Calculations on EuMg2Au2 in I4/mmm with MACE-MPA-0 (machine-learned potential) (remark: without LO-TO splitting) yield a highest Γ-point phonon frequency of 265 cm-1.
With MACE-MPA-0 (machine-learned potential), we obtain for MoCr3 in No. 63 (remark: without LO-TO splitting) a highest Γ-point phonon frequency of 313 cm-1.
Calculations on IrPtNiGa in No. 129 with HSE (remark: doubtful; without LO-TO splitting) yield a highest Γ-point phonon frequency of 256 cm-1.
Calculations on Ca2PH in No. 129 with GGA-PBEsol (remark: without LO-TO splitting) yield a highest Γ-point phonon frequency of 1124 cm-1.